First-principles data

Compound, Case, Method, Remark, Largest eigenvalue of the on-site force-constant matrix (all other atoms held fixed) [eV/Å²], Middle eigenvalue of the on-site force-constant matrix with all other atoms held fixed [eV/Å²], "on-site IFC (softest axis, other atoms fixed) [eV/Å²]"
c-indium oxide, "nitrogen-on-oxygen substitution next to an aluminum-on-indium substitution (NO–AlIn), charge +2, C1 symmetry, atom: the defect's Al, with 4 O and 1 N as neighbours", r2SCAN, -, 23.7, 21.0, 11.8
GaN (gallium nitride), "interstitial nitrogen next to a scandium-on-gallium substitution (N_i–Sc_Ga), charge -1, C1 symmetry, atom: the defect's N, with 1 N, 2 Ga and 1 Sc as neighbours", r2SCAN, the structure may be metastable in r2SCAN, 46.8, 20.4, 7.66
sapphire (alumina), "interstitial aluminum (Al_i), charge +3, S6 symmetry, atom: the defect's Al, with 6 O and 2 Al as neighbours", r2SCAN, -, 42.3, 24.0, 24.0
2H-tungsten diselenide, "oxygen-on-selenium substitution next to a chlorine-on-selenium substitution (OSe–ClSe), 2H polytype, at the measured lattice, charge +1, C3v symmetry, atom: the defect's O, with 3 W as neighbours", r2SCAN, -, 14.7, 14.5, 14.4
GaAs (gallium arsenide), "gallium-site vacancy next to a boron-on-gallium substitution (VGa–BGa), charge -1, Cs symmetry, atom: the defect's B, with 4 As as neighbours", r2SCAN, -, 9.49, 8.57, 8.40
C-type yttrium oxide, "nitrogen-on-oxygen substitution next to a germanium-on-yttrium substitution (NO–GeY), charge -2, C1 symmetry, atom: the defect's N, with 1 Ge and 3 Y as neighbours", r2SCAN, -, 21.8, 11.9, 9.48
zinc-blende Si0.5Ge0.5, "sulfur-on-silicon substitution (SSi), an ordered alloy, charge +1, Td symmetry, atom: the defect's S, with 4 Ge as neighbours", r2SCAN, the cell may be too small, 4.63, 4.58, 4.57
Ge (germanium), "substitutional sulfur atom next to a substitutional carbon atom (SGe–CGe), at the measured lattice, charge +1, C3v symmetry, atom: the defect's S, with 3 Ge as neighbours", r2SCAN, -, 7.39, 7.38, 4.40